We ran r2SCAN ΔSCF on r2SCAN+rVV10 geometries on an O atom (in C9H21O3Ti; bonded to C and Ti; one of 2 alike) of the adsorbed product of the step O-H* + Ti(OiPr)4 → O-Ti(OiPr)3* + iPrOH on OH-terminated m-HfO$_{2}$(001) (7.6 bridging OH nm⁻²) (areal coverage of 0.95 per square nanometer) (remark: its lab check passed, but had no case like this; the product may have lower forms) and found that its O 1s core-level binding energy (CLBE, from the surface's pre-adsorption vacuum level, aligned to one measured peak) is 535.89 eV, its O 1s BE shift from the substrate signal is 0.59 eV, its ΔBE_initial(O 1s) vs. substrate peak is 0.27 eV and its final-state contribution to the O 1s core-level shift relative to the substrate peak is 0.32 eV.
We ran finite-field PBEsol on those unreacted O-H bonds that were held in place (4 per cell) around the step Hf-O-H* + GaMe3 → Hf-O-GaMe2* + CH4 (earlier: HfCl4 binds at O-H and loses Cl as HCl, then H2O replaces the grafted group's Cl with OH, releasing HCl (three times)) on α-cristobalite SiO2(101) with 4.9 single silanols per nm² (1.6 nm² cell) (remark: not checked against measurements; the product may have lower forms; each bond is taken as a local mode) and found that its total IR absorption intensity of these bonds' stretches in the step's product state (E-field along the surface normal) is 32 km/mol.